DFT results

crystal; case; theory; static dielectric constant ε0; experiment
wurtzite lithium fluoride; (11-20)-plane biaxial strain: +1%; DFT-PBEsol; 4.4; unstrained LiF (Fm-3m): static permittivity 9.27 (298 K, static field)